First-principles data

- otherwise H-terminated Ge(001)-(2×1), reaction Ge2H6(g) → GeH3* + GeH3* (dissociative adsorption; GeH3 goes to the Ge atom and GeH3 to the P atom) at the two atoms of one dimer (bare Ge and bare P), surface cell area 2.56 nm²: rev-vdW-DF2//r²SCAN+rVV10 (remark: not checked against measurements) adsorption energy before reaction (negative if bound) -0.31 eV, ΔE_rxn from the separated reactants to the product -0.64 eV